| compound | symmetry | functional | result |
|---|---|---|---|
| Y2Ir4CuSi3 | P-4m2 | DFT-r2SCAN | 3p orbital population per Si atom (occupied states) 2.8; normalized first moment of the occupied Si 3p projected density of states about E_F -4.46 eV |
| V3OF11 | P1 | r²SCAN+U+rVV10 | 3d orbital population per V atom (occupied states) 2.7; normalized first moment of the occupied V 3d projected density of states about the VBM -4.63 eV; 2p orbital population per O atom (occupied states) 4.5; normalized first moment of the occupied O 2p projected density of states about the VBM -3.96 eV; 2p orbital population per F atom (occupied states) 5.5; normalized first moment of the occupied F 2p projected density of states about the VBM -4.28 eV |
| ZnCoAl4O8 | F-43m | r²SCAN+U | 3d orbital population per Zn atom (occupied states) 9.9; normalized first moment of the occupied Zn 3d projected density of states about the VBM -4.61 eV; 3d orbital population per Co atom (occupied states) 7.2; normalized first moment of the occupied Co 3d projected density of states about the VBM -2.19 eV; 3p orbital population per Al atom (occupied states) 0.7; normalized first moment of the occupied Al 3p projected density of states about the VBM -4.57 eV |
| Sb(SeO3)2 | R3 | r²SCAN+rVV10 | 2p orbital population per O atom (occupied states) 4.7; normalized first moment of the occupied O 2p projected density of states about E_F -4.62 eV |
| YPd3In2 | Pnma | DFT-r2SCAN | 4d orbital population per Y atom (occupied states) 1.9; normalized first moment of the occupied Y 4d projected density of states about E_F -2.70 eV; 4d orbital population per Pd atom (occupied states) 9.3; normalized first moment of the occupied Pd 4d projected density of states about E_F -3.21 eV; 5s orbital population per In atom (occupied states) 1.1; normalized first moment of the occupied In 5s projected density of states about E_F -6.29 eV |
| BiSbSe3 | Pnma | r²SCAN+rVV10 | 6s orbital population per Bi atom (occupied states) 2.0; normalized first moment of the occupied Bi 6s projected density of states about the VBM -10.20 eV; 6p orbital population per Bi atom (occupied states) 2.3; 5s orbital population per Sb atom (occupied states) 1.9; normalized first moment of the occupied Sb 5s projected density of states about the VBM -8.24 eV; 5p orbital population per Sb atom (occupied states) 2.5 |
| Tl3FeF6 | P2_1/c | r²SCAN+U | 2p orbital population per F atom (occupied states) 5.6; normalized first moment of the occupied F 2p projected density of states about the VBM -2.86 eV |
| Mn2OF2 | P1 | r²SCAN+U | 3d orbital population per Mn atom (occupied states) 5.2; normalized first moment of the occupied Mn 3d projected density of states about the VBM -2.90 eV; 2p orbital population per O atom (occupied states) 5.3; normalized first moment of the occupied O 2p projected density of states about the VBM -3.46 eV; 2p orbital population per F atom (occupied states) 5.7; normalized first moment of the occupied F 2p projected density of states about the VBM -6.06 eV |